Simulation summary

formula; system; functional; remark; result
hydrogen–argon neutral-atom pair in isolation; lowest electronic state found, head-on collision, by centre-of-mass energy; scalar-relativistic PBE0; not checked against measurements; "distance of closest approach (at 1 eV) 1.663 Å; distance of closest approach (at 3 eV) 1.265 Å; distance of closest approach (at 10 eV) 0.892 Å; distance of closest approach (at 30 eV) 0.655 Å; distance of closest approach (at 100 eV) 0.4356 Å; distance of closest approach (at 300 eV) 0.2563 Å"
tin–mercury neutral-atom pair in isolation; lowest electronic state found, head-on collision, by centre-of-mass energy; scalar-relativistic Hartree-Fock; not checked against measurements; "distance of closest approach (at 1000 eV) 0.770 Å; distance of closest approach (at 3000 eV) 0.565 Å"